Crystal; Space group; System; Functional; Remark; Energy of formation [eV/atom]; experimental value
alpha-germanium selenide; -; -; DFT-PBEsol; doubtful: it includes the strain energy of another functional's geometry; -0.2; formation enthalpy -50.3 kJ/mol (298.15 K, fluorine combustion calorimetry)
SrPbTi₂O₆; P4mm, #99; -; MACE-MPA-0 (machine-learned potential); -; -2.9; -
Mg2CdHgI8; Pm; -; revPBE+D3; -; -1.1; -
Bi₅SbTe₂Se₇; -; atomically thin sheet; DFT (r2SCAN); -; -0.3; -
InGaSeTe; Cm; -; optB86b-vdW; doubtful: it includes the strain energy of another functional's geometry; -0.4; -
ordered NbWS₂.₅Se₁.₅; P3m1, #156; -; PBE+D3(BJ); -; -0.9; -
WReSe₄; Cm, #8; -; optB88-vdW; doubtful: it includes the strain energy of another functional's geometry; -0.3; -
ordered ScIn₀.₅Ga₀.₅O₃; R3, #146; -; DFT-PBE; doubtful: it includes the strain energy of another functional's geometry; -2.6; -
ordered Sr₀.₅Ca₁.₅ZnWO₆; P1, #1; -; DFT (LDA); -; -2.9; -
ordered In₀.₄Ga₀.₂Al₀.₄As; R3m, #160; -; DFT-PBEsol; -; -0.3; -
Pd₂Au₃Cu₂Si₃; P2/m, #10; -; RPBE; -; -0.1; -
ordered LuSi₂Ta₀.₅Nb₀.₅O₈; P4̄m2, #115; -; DFT-PBE; doubtful: it includes the strain energy of another functional's geometry; -2.9; -
ZrSnS4; P2/m; -; MACE-MPA-0 (machine-learned potential); doubtful: it includes the strain energy of another functional's geometry; -0.9; -
Pd3PtGe2Si2; Pm; -; DFT-PBE; -; -0.5; -
Nb₃O₇F; Cmmm, #65; -; DFT (LDA); -; -3.2; -
Lu3InAl4O12; R3; -; DFT (r2SCAN); -; -3.3; -